We ran r²SCAN on half-Heusler LiMgSb (F-43m) and found that its cell volume per atom is 24.3 Å³ per atom.